Computed values

With DFT (PBEsol), we obtain for N replacing S (4-fold site) in V3S4 (#176) (on 1 of 16 sublattice sites) a density of states N(E) averaged over approximately E_F ± 0.4 eV of 0.592 states/eV per atom.
Calculations on a (110)-cut slab of Mg3RhCu2 (approx. thickness 9 Å, In instead of the outermost Mg) with DFT (r2SCAN) (remark: doubtful) yield a density of states N(E) averaged over approximately E_F ± 0.2 eV of 0.363 states/eV per atom.
With DFT (r2SCAN), we obtain for Ti4AuSbN2 (#187) a density of states N(E) averaged over approximately E_F ± 0.4 eV of 0.677 states/eV per atom.
With DFT (PBEsol), we obtain for MgLa2(001) (#63) (film thickness 11.4 Å) (remark: doubtful: the cells may differ in a second way, such as a distortion that only some of them made, so their differences needn't come from the stated change) a vacuum work function of 3.28 eV.
With DFT (r2SCAN), we obtain for Ag replacing Ru in BaLaRu2Ge2 (#99) (on 1 of 8 sublattice sites) an energy of substitution of 1.18 eV.
Calculations on Cu replacing Pt (next to 2 B) in UPt4B (#191) (12.5% Cu-doped) with AM05 yield a density of states N(E) averaged over approximately E_F ± 0.4 eV of 1.501 states/eV per atom, a spin polarization near the Fermi level of 72.16 %, a total magnetization of the cell of 4.134 μ_B and a maximum atom-resolved spin moment of 2.072 μ_B.
Calculations on Sr2Ca3LaTe6 (C2/m) with vdW-DF2 yield a density of states N(E) averaged over approximately E_F ± 0.4 eV of 0.463 states/eV per atom.
With r2SCAN+SOC, we obtain for Ti4Pd4Zn(001) (#139) (film thickness 5.7 Å) (remark: doubtful: it includes the strain energy of another functional's geometry) a surface energy γ of 1.92 J m-2.